Calculated properties

According to PBEsol on r²SCAN geometries, Fe on N's site in Nb4N3 [I4/mmm] (the lowest of the inequivalent sites, rich limits set by the pure elements or spontaneous vacancies, ignoring other compounds) (remark: not checked against measurements) has a solution energy of Fe under Nb-rich conditions, relative to bulk Fe of 2.86 eV and a solution energy of Fe under N-rich conditions, relative to bulk Fe of 5.57 eV.
At the DD-PBE0 level, Cl_i in a-In-Zn-O (In:Zn = 5:1) (mean over sites) (remark: a learned potential made the glass; not checked against measurements; a lower hop is often missed; one hop doesn't show how mobile it is) shows a lowest energy barrier for one Cl jump between sites at charge state -1 of 1.29 eV.
According to ωB97M-V/SMD//B3LYP-D4, the second intermediate in the aqueous cleavage of the Ge-O bond of Ge(GeH3)(OH)2-OGeH3 (a cluster model of germanium's native oxide) by HF with H3O⁺ (3 further explicit waters, etchant at 1 mol/L, its parts already together, associative path; at this point: adduct) has a Ge-O Wiberg bond order (bond to the leaving group) of 0.58, an intrinsic atomic orbital partial charge on the central germanium atom of 1.35 e, a leaving-oxygen IAO charge of -0.76 e and a WBI of the newly formed Ge–F bond of 0.49.
At the binary-encounter-Bethe (BEB) theory on G0W0 levels//ωB97X-D3(BJ) level, gaseous InH2(NMe3) (name: dihydrido(trimethylamine)indium) (remark: this method missed its lab check) shows a maximum total electron ionization cross section σ$_{max}$ of 17.2 Å².
According to r²SCAN ΔSCF on r²SCAN+rVV10 geometries, a surface Rh atom (bonded to H and 9 Rh, and to C of the adsorbate; 0.1 Å above the adsorbate-free surface's top heavy atom; one of 2 alike) beside the adsorbed product of the step Me* → CH2* + H* (earlier: Me is adsorbed alone) on Rh(111) (clean surface) (coverage 1.01 per nm²) (remark: the product may have lower forms) has an E$_B$(Rh 3d5/2) (E$_F$ = 0, calibrated to one experimental line) of 307.14 eV, a XPS chemical shift of Rh 3d5/2 from the substrate component of -0.08 eV, a ΔBE_initial(Rh 3d5/2) vs. substrate peak of -0.28 eV and a final-state (screening) contribution to the Rh 3d5/2 binding energy shift from the substrate line of 0.20 eV.
According to optB88-vdW//rev-vdW-DF2, CH$_3$CH(CH$_3$)OH* dissociation to CH$_3$CH(CH$_3$)O* + H* on CH$_2$CHCHCH$_2$/Mo(110) with 1.8 CH$_2$CHCHCH$_2$ species/nm² (1.12 nm² cell) (remark: the same calculation in rev-vdW-DF2 missed its lab check on clean surfaces' barriers; the layer has a lower arrangement that the search missed) has an activation barrier relative to the adsorbed reactant of 0.27 eV and a coverage-induced shift of the transition-state energy from its clean-surface value, both relative to the gas phase of 0.17 eV.
According to r²SCAN on r²SCAN+rVV10 geometries, a surface Hf atom (bonded to 4 F and O, and to N of the adsorbate; 0.1 Å above the adsorbate-free surface's top heavy atom) beside intact adsorbed Hf(NEtMe)4 on fluorinated ($\bar{1}$11) surface of monoclinic HfO$_2$ with 18.3 F atoms per nm² (coverage 0.76 per nm²) (remark: the surface is metastable, as it has a lower form; a bond of the surface opens) has a Bader charge on Hf in the ground state of 2.67 e.
At the ωB97M-V with measured sublimation enthalpies level, the reaction Cu(P(CH3)3)Cp(g) + 1/2 chd(g) → Cu(s) + 1/2 C6H6(g) + CpH(g) + P(CH3)3(g) (chd: 1,3-cyclohexadiene) (remark: this method missed its lab check) shows a reaction enthalpy at 298 K of -0.36 eV.
According to r²SCAN+rVV10, diamond(100)-(2×1), with one H on each dimer atom, after replacing 7.9 H per nm² by F (1.01 nm² cell) has a mean Bader charge before modification of surface C bonded to 1 F of the added atoms of 0.01 e, a mean Bader charge of surface C bonded to 1 added F, after modification of 0.57 e, a d$_{bb}$(C–C), mean over intact back bonds, before modification, surface C bonded to 1 added F of 1.566 angstrom and an average backbond length to C after the modification for surface C bound to 1 of the added F (intact backbonds only) of 1.560 angstrom.
According to optB88-vdW//rev-vdW-DF2, the reaction SiCl(CH3)3* → SiCl(CH3)2* + CH3* on W(110) (remark: the same calculation in rev-vdW-DF2 missed its lab check; the path may rise further; a lower path, on which other bonds change too, may exist; only an estimate, as no saddle converged; further bonds break past the saddle) has an activation barrier relative to the adsorbed reactant of 0.82 eV and a transition-state level on the energy profile, with the gas-phase reactant as zero of 0.08 eV.
According to hybrid DFT (HSE06), substitutional B on the Zn site in Mg1 Se8 Zn7 [F-43m] (ordered alloy, 24g site, 4 Se neighbours at a mean 2.46 Å) (remark: this method missed its lab check) has a maximum stable charge state of 1 e and a lower limit of the stable charge states of 0.00 e.
At the PBEsol ΔSCF on r²SCAN+rVV10 geometries level, an F atom (in F2S; bonded to S; F-S 1.63 Å) of reacted SF4 (split into F2S (on Ni) and 2 × F (on Si)) on clean (010) face of orthorhombic NiSi (Pnma, shortest axis b) (coverage 0.89 per nm²) (remark: not checked against measurements; the thin slab distorts; the surface is metastable, as it has a lower form; other products may be lower) shows a ΔE$_B$(F 1s) + Φ(adsorbate-free surface), relative to the average over 4 F bonded to S in gaseous SF$_4$ of -4.27 eV.